Computed values

HSE06 predicts that a C atom (bonded to 1 C at 1.31 Å and 2 Si at 1.83 to 1.84 Å; bonded to the added C; 6.4 Å into the 4H-SiC from the interface) at interstitial C (charge +1; spin moment 1 μB; 7.3 Å into the 4H-SiC from the interface) in a stack of SiO2 on 4H-SiC(11-20) (remark: one small model of the interface) has an intrinsic-atomic-orbital (IAO) charge of C (ground state) of -0.42 e.

HSE06 gives Ga-site Si neighboring a missing In atom in monoclinic InGaZnO4 in P2/m (Ga and Zn ordered in rows, charge -1, spin 1/2, on the In site with 6 O at a mean 2.19 Å, about C1 symmetry, nucleus: In with 6 O at 2.09 to 2.25 Å, 2.24 Å from the atom with the most spin) (remark: the isotropic part lacks core polarization) a principal ¹¹⁵In hyperfine value (smallest in size) of -68.1 MHz, a principal ¹¹⁵In hyperfine value (middle in size) of -69.4 MHz and a principal ¹¹⁵In hyperfine value (largest in size) of -75.1 MHz.

PBE0-D3(BJ)//ωB97X-D3(BJ) gives the gas-phase reaction MoO2Br2 + SiCl(OSiH3)3 → MoO2BrCl + SiBr(OSiH3)3 (second reactant: a molecular model of a chloride; surface modeled: silica) (remark: not checked against measurements) a reaction enthalpy at 298 K of 10.9 kJ/mol.

rev-vdW-DF2 predicts that the decomposition of adsorbed cyclic CH(SiH2)CHCHCHCH to adsorbed cyclopentadienyl and adsorbed SiH2 on the silicon-terminated (011) surface of IrSi (axes ordered b < a < c) (remark: this method missed its lab check; the saddle is mainly another motion than the bond's breaking) has an activation barrier from the adsorbed reactant of 0.61 eV.

r²SCAN+rVV10 gives SiH3(NEt2) adsorbed on Ru(0001), with a full layer of H in fcc hollows (coverage 0.99 per nm², intact) (remark: not checked against measurements) an adsorption energy (negative if bound) of -0.76 eV.

HSE06-D3(BJ)//r²SCAN+rVV10 gives the reaction GaCl3(g) + H* → GaCl2* + HCl(g) (exchange with a surface group; the two bonds swap partners) at a surface Si atom on hydrogen-covered silicon (001) 2×1 surface (2.36 nm² cell) (remark: not checked against measurements) an activation barrier (from the adsorbed state) of 1.20 eV, a transition-state energy (relative to the separated reactants) of 0.40 eV, a reverse barrier (from the adsorbed products) of 0.81 eV and an overall barrier (largest rise from any state to a later one, desorption included) of 1.20 eV.

r²SCAN ΔSCF on HSE06 geometries gives a Si atom (bonded to 3 Si at 2.31 to 2.38 Å; 0.0 Å from the defect's centre; 0.7 Å into the Si from the interface) at a Si dangling bond (backed by three Si, a centre of the Pb family) (charge -1; 0.7 Å into the Si from the interface) in a stack of (001)Si/SiO2 structure (model no. 3) (remark: atoms' shifts narrowly missed their lab check; one small model of the interface; the frozen core made Si's shifts 12% too large in test molecules) a core-level Si 2p binding-energy shift (relative to the mean line inside the Si without the defect) of -1.51 eV.

r²SCAN with HSE06 band edges gives P on O's site in ZrO2 in Pca21 (on the 4a site with 3 Zr + 1 O neighbours at a mean 2.23 Å) (remark: the host's gap may be too narrow; this method missed its lab check) a transition level above valence band (+3/+1) of 2.83 eV, a transition level below conduction band (+3/+1) of 2.67 eV, a transition level above valence band (+1/-1) of 3.21 eV and a transition level below conduction band (+1/-1) of 2.29 eV.